Computed values

AlCu₂GaO₄ (P6̄m2) by PBE => elastic stiffness c13 88.75 GPa, elastic stiffness c33 484.8 GPa, elastic stiffness c44 33.51 GPa
Bi₂MnSe₂Te₂ (R3̄m) by LDA => elastic stiffness c13 32.71 GPa, elastic stiffness c33 61.33 GPa, elastic stiffness c44 33.64 GPa